Computed values

When Hf_Ir in hexagonal IrAl3 [No. 194] (with 25% hafnium) is calculated with LDA, the density of states within about 0.4 eV of the Fermi energy is 0.289 states/eV per atom.
When V_Zn⁰ (site 4 of 5) in tetragonal Y2NiZn7 [No. 115] (30-atom simulation cell, with respect to the elemental phases) is calculated with AM05 (remark: doubtful: it includes the strain energy of another functional's geometry), the energy of formation is 1.00 eV.
We ran r2SCAN on Ge_B in monoclinic CsBC4N4 [No. 15] (1 out of 4) and found that its M_tot per cell is 1 μB and its largest local spin magnetic moment μ_spin is 0.078 μB.
We ran HSE06 on tetragonal Sn4GeTe5 [No. 79] and found that its a is 9.940 Å, its c-axis length is 6.356 Å, its calculated density is 6.269 g/cc, its mean distance to the closest neighbouring atom is 2.965 Å and its shortest interatomic distance d_min is 2.775 Å.
When Cl_S (site 1 of 3) in hexagonal La3CrAlS7 [No. 173] (1 out of 14) is calculated with N12 (remark: doubtful: it includes the strain energy of another functional's geometry), the substitution energy E_sub is 0.46 eV.
We ran HSE06 on the (010) facet of monoclinic CdZnS2 [No. 8] (5.9 Å thick film) and found that its electron affinity χ is 3.51 eV.
When a (010) film of Mg5Rh6Bi (roughly 13 Å in thickness, a {110} face of the cubic parent, outermost magnesium substituted with lithium) is calculated with HSEsol, the work function is 4.09 eV.
We ran r2SCAN on v_V⁰ in rhombohedral Nb2VWC3 [No. 160] (28-atom simulation cell) and found that its density of states within about 0.4 eV of the Fermi energy is 0.438 states/eV per atom.
When the (010) facet of double perovskite Ca2CoTeO6 (11.2 Å thick film) is calculated with HSE06, the electron affinity χ is 3.85 eV.
We ran HSE06 on ReSi5N8 [P1] (middle pair) (remark: doubtful: the reference from which the result counts may be unsound) and found that its pair interaction energy (negative = attractive) is -0.573 eV.
When orthorhombic Mn2Fe3Al3 [No. 71] is calculated with PBEsol, the bulk modulus is 219 GPa.
When a neutral O vacancy (1-fold site) in SrHfV2O8 [P-3m1] (36-atom cell) is calculated with PBEsol, the M_tot per cell is 2 μB and the largest local spin magnetic moment μ_spin is 1.147 μB.
We ran PBEsol on orthorhombic CaAgSb [No. 62] and found that its formation energy per atom is -0.72 eV atom⁻¹.
When W_V in tetragonal Ti3VC2N2 [No. 123] (1 out of 4) is calculated with r2SCAN, the substitution energy E_sub is 1.26 eV.
When the (110) surface of FeCoNi3 [Cmcm] (13.8 Å film) is calculated with BEEF-vdW, the net magnetic moment μ is 1.27 μB/atom.
We ran HSE06 on the (100) facet of tetragonal Pd5Au2Sb [No. 139] (8.2 Å thick film) and found that its work function is 4.93 eV.
When monoclinic IrAu2Zn5 [No. 12] is calculated with r2SCAN, the a is 5.681 Å, the unit-cell parameter b is 5.681 Å and the c-axis length is 7.799 Å.
When the (010) facet of monoclinic PbSnS2 [No. 12] (8.2 Å thick film) is calculated with WC (remark: doubtful: the cells may differ in a second way, such as a distortion that only some of them made, so their differences needn't come from the stated change), the ionisation energy is 4.37 eV.
When Y_Zr in tetragonal HfZrNi2Ge4 [No. 99] (1 out of 4) is calculated with MS0 (remark: doubtful: it includes the strain energy of another functional's geometry), the substitution energy E_sub is 0.23 eV.
We ran PET-OMat-S (machine-learned potential) on Fe4ZnGa [C2/m] (remark: without LO-TO splitting) and found that its highest Γ-point phonon frequency is 282 cm-1.
When the (001) surface of AuAsTe [C2/m] (6.6 Å film) is calculated with r2SCAN, the surface energy σ is 0.11 J/m^2.
We ran r2SCAN on the (110) facet of tetragonal MgSc3Ni2 [No. 123] (4.4 Å thick film) and found that its surface energy σ is 1.19 J/m^2.
We ran HSE06 on S_N (site 2 of 3) in monoclinic YWN3 [No. 6] (1 out of 21) and found that its calculated max. energy gap near EF is 1.147 eV and its calculated highest occupied to lowest unoccupied eigenvalue gap is 0.000 eV.
When V_Co⁰ (next to 6 Co, 6 Ga and 2 Ge) in orthorhombic Co6Ga5Ge [No. 65] (36-atom simulation cell) is calculated with r2SCAN, the density of states within about 0.4 eV of the Fermi energy is 0.444 states/eV per atom, the spin polarisation in the vicinity of the Fermi level is 18.41 %, the M_tot per cell is 8.002 μB and the largest local spin magnetic moment μ_spin is 0.820 μB.